Compound, System, Method, Remark, Energy of the heaped or upright form less the flat-lying form [eV]
"a 5-atom Al cluster on hydroxylated monoclinic HfO2(-111), with 2.3 terminal OH and 2.3 bridging OH per nm²", unreacted with the surface, DFT (PBEsol), the same calculation in r2SCAN+rVV10 missed its lab check, -0.88